{"formula": "hexagonal Pt-Zn compound PtZn", "sg": "P63/mmc", "xc": "PBE", "mean density of states in a window of roughly ±0.2 eV centred on E_F [states/eV per atom]": 0.271}
{"formula": "delta-AuSn", "sg": "P63/mmc", "xc": "PBE", "mean density of states in a window of roughly ±0.2 eV centred on E_F [states/eV per atom]": 0.334, "mean Fermi velocity ⟨v_F⟩ [10⁵ m/s]": 11.31}
{"formula": "orthorhombic Na2OsCl3Br3", "sg": "Fmm2", "xc": "r²SCAN", "mean density of states in a window of roughly ±0.2 eV centred on E_F [states/eV per atom]": 0.375, "spin polarisation near the Fermi level [%]": -99.99, "maximum site-projected spin moment [μB]": 1.517}
{"formula": "tetragonal strontium copper cobalt oxide Sr2CuCoO6", "sg": "P4/mmm", "xc": "LAK", "mean density of states in a window of roughly ±0.2 eV centred on E_F [states/eV per atom]": 0.415, "spin polarisation near the Fermi level [%]": -46.07, "maximum site-projected spin moment [μB]": 2.391}
{"formula": "cubic Co-Fe compound Co3Fe", "sg": "Pm-3m", "xc": "r²SCAN", "mean density of states in a window of roughly ±0.2 eV centred on E_F [states/eV per atom]": 0.583, "mean Fermi velocity ⟨v_F⟩ [10⁵ m/s]": 4.979, "spin polarisation near the Fermi level [%]": -58.50, "maximum site-projected spin moment [μB]": 2.869}
{"formula": "tetragonal Ti-Mo-Co compound Ti2MoCo", "sg": "P4/mmm", "xc": "PBEsol", "mean density of states in a window of roughly ±0.2 eV centred on E_F [states/eV per atom]": 0.983, "mean Fermi velocity ⟨v_F⟩ [10⁵ m/s]": 2.769, "spin polarisation near the Fermi level [%]": -4.28, "maximum site-projected spin moment [μB]": 0.265}
{"formula": "orthorhombic Hf2NS", "sg": "Pmm2", "xc": "LDA", "mean density of states in a window of roughly ±0.2 eV centred on E_F [states/eV per atom]": 0.462, "mean Fermi velocity ⟨v_F⟩ [10⁵ m/s]": 3.812}
{"formula": "tetragonal magnesium indate (MgIn2O4)", "sg": "I4/mmm", "xc": "PBEsol", "remark": "doubtful", "mean density of states in a window of roughly ±0.2 eV centred on E_F [states/eV per atom]": 0.051}